Simulation summary

When MnInGaTe₄ (I-4, No. 82) is calculated with PBEsol (remark: not the ground state), the density is 5.650 g/cm³, the mean distance to the nearest neighbour is 2.670 Å, the lattice constant a is 6.038 Å, the lattice constant c is 12.09 Å and the mean distance from the Mn site to its 4 nearest neighbours is 2.692 Å.
When SrHfO₃ (R-3c, No. 167) is calculated with r2SCAN (remark: without LO-TO splitting), the top optical phonon is 825 cm-1.
When K2CuAs (Cmcm) is calculated with HSE06, the volume is 28.5 Å³/atom.
When Ba₂AuBi (Fm-3m, No. 225) is calculated with PBEsol, the energy of formation is -0.86 eV/atom.